Within LDA, CoPd4 (space group I4/mmm) (up-up-down spin configuration) is found to have a total magnetic moment per atom of 0.2 μB per atom.
Within LAK, TiMnO3 (space group R3c) (-2.4% isotropic strain within the (0001) plane) is found to have a total magnetic moment per atom of 0.0 μB per atom.
Within PBEsol, Rb2NiCl5 (space group I4mm) is found to have a total magnetic moment per atom of 0.1 μB per atom.
Co4IrNiAl2 (space group Cmmm) was studied in r2SCAN-L, where its total magnetic moment per atom equals 0.6 μB per atom.
Co2Pd2GeSi (space group P4mm) was studied in LDA, where its total magnetic moment per atom equals 0.0 μB per atom.
PuRu2Si2 (space group Fmmm) (+3.6% isotropic strain within the (001) plane) was studied in PBEsol+SOC (remark: not the ground state), where its total magnetic moment per atom equals 0.0 μB per atom.
Within HSE06, GdSc2ZnN (space group P4/mmm) (at 7.5 gigapascals) is found to have a total magnetic moment per atom of 1.5 μB per atom.
Within LDA, Fe3Pd5 (space group Cmmm) (FM state) is found to have a total magnetic moment per atom of 1.3 μB per atom.